First-principles data

Formula, Space group, Functional, Remark, ΔH_mix relative to GaAlAs₂ (Cm) and GaAlP₂ (Cm) [meV atom⁻¹]
Al₃Ga₃As₄P₂, "P1, triclinic", HSE, doubtful: it includes the strain energy of another functional's geometry, 1.281